First-principles data

bare TiN(100) surface, bis(tert-butylimido)bis(dimethylamido)molybdenum adsorbed on a full inhibitor layer of ethanol (bound by EtOH → C2H5O* + ½ H2; 6.7 per nm²), slab cell with a surface area of 1.78 nm² | r2SCAN+rVV10 (remark: not checked against measurements) | non-dissociative adsorption energy (negative if bound) -0.65 eV
amorphous SiO2 with 4.1 OH per nm², dicarbonyl(cyclopentadienyl)(ethyl)ruthenium adsorbed on a full inhibitor layer of (dimethylamino)trimethylsilane (bound by SiMe3(NMe2) + H* → SiC3H9* + C2H7N; 2.8 per nm²), less one molecule per cell,, 1.45 nm² cell | rev-vdW-DF2//r2SCAN+rVV10 (remark: not checked against measurements; one patch of a glass that a learned potential made; the slab has a lower form) | non-dissociative adsorption energy (negative if bound) -0.67 eV
bare Cu(111) slab, (cyclopentadienyl)tris(dimethylamido)hafnium adsorbed on a full inhibitor layer of methanesulfonic acid (bound by MeSO3H → CH3SO3* + ½ H2; 5.4 per nm²), slab cell with a surface area of 1.48 nm² | r2SCAN+rVV10 (remark: not checked against measurements; the reference layer relaxed to a lower form) | non-dissociative adsorption energy (negative if bound) -0.74 eV
amorphous HfO2 with 6.7 OH/nm², HfI4 adsorbed on a full inhibitor layer of butanethiol (bound by BuSH + OH* → C4H9S* + H2O; 3.3 per nm²), slab cell with a surface area of 1.19 nm² | optB88-vdW//r2SCAN+rVV10 (remark: not checked against measurements; includes a rearrangement of the surface; one patch of a glass that a learned potential made) | non-dissociative adsorption energy (negative if bound) -1.25 eV